rev-vdW-DF2 predicts that the N$_{2}$H$_{4}$* → NH$_{2}$NH* + H* step on an Ru(10$\bar{1}$5) slab with 2.4 Me-amd per nm² already adsorbed (1.69 nm² cell, Me-amd: N,N'-dimethylacetamidinate) (remark: this method missed its lab check on clean surfaces' barriers; the barrier may be too high, as the path starts above the reactants' lowest state; the clean surface's cell may differ in width) has a difference in gas-referenced transition-state energy between the covered and clean surfaces (covered − clean) of 0.73 eV.